DFT results

1. Pd at the Σ13 symmetric tilt grain boundary of bcc Mo with boundary plane (510) and tilt axis [001], substitutional at the most compressed Mo site, one solute per 0.76 nm²: r2SCAN (remark: this method missed its lab check) segregation energy from substitutional solution in bulk molybdenum (negative when the solute is bound) -0.34 eV